First-principles data

ordered Sr2.5Ca0.5PbO4 (I-42m, No. 121) by HSE06 → calculated least direct gap 2.73 eV, calculated band gap with spin-orbit coupling 1.88 eV
Ra3Ba4AcCoHf7O24 (P3, No. 143) by r2SCAN → net moment 0.00 μB per atom
MnFeO2 (P-4m2), temperature: 300 by r2SCAN+U (remark: without scattering by spins) → lattice thermal conductivity in its best direction at 300 K by the Boltzmann equation in r2SCAN+U 9.65 W/(m K), mean lattice thermal conductivity with one isotope of each element at 300 K by the Boltzmann equation in r2SCAN+U 9.10 W/(m K), lattice thermal conductivity along a at 300 K by the Boltzmann equation in r2SCAN+U 9.65 W/(m K), lattice thermal conductivity along b at 300 K by the Boltzmann equation in r2SCAN+U 9.65 W/(m K), lattice thermal conductivity along c at 300 K by the Boltzmann equation in r2SCAN+U 7.90 W/(m K)
BaCeN2 (P63/mmc) by r2SCAN → energy of formation -1.26 eV per atom
Sn4O2IBrF2 (Pmna) by MS2 → calculated least direct gap 1.60 eV
TiNb6MoC8 (Fm-3m, No. 225), spin-orbit: if heavy by r2SCAN → logarithmic mean energy of the phonons that couple in r2SCAN, with any correction for spin-orbit coupling 25.0 meV, London penetration depth without defects in r2SCAN, with any correction for spin-orbit coupling 55 nm, coherence length without defects in r2SCAN, with any correction for spin-orbit coupling 35 nm, spread of the superconducting gap over the Fermi surface in r2SCAN, with any correction for spin-orbit coupling 36 %, product of λ and the phonons' mean square energy in r2SCAN, with any correction for spin-orbit coupling 1216 meV²
Ti2Co2SnTe (100) surface (I-42d, No. 122), treated as non-magnetic by r2SCAN+rVV10 (remark: may be polar) → surface energy 2.31 J/m²
LiSbO3 (Pnna, No. 52) by r2SCAN → calculated band gap 3.18 eV
NiGaO2 (P21/m) by r2SCAN → largest atomic moment 0.91 μB, magnetisation 0.00 T, lead of parallel spins over the best other order -29 meV per magnetic atom
Zr3Al3N (Fd-3m, No. 227) by r2SCAN → density 5.31 g/cm³, energy above competing phases 38 meV/atom, cohesive energy 5.60 eV/atom, states at Fermi level 0.47 per eV per atom
SeOF2 (Pca21, No. 29) by r2SCAN+D4 → density 3.52 g/cm³, energy above competing phases -41 meV/atom
ordered Sn0.25Ge0.25Si0.5 (I-42d, No. 122), temperature: 300 by r2SCAN → lattice thermal conductivity along c at 300 K by the Boltzmann equation in r2SCAN 50.64 W/(m K), rise in the lattice thermal conductivity in r2SCAN at 300 K with one isotope of each element 28.7 %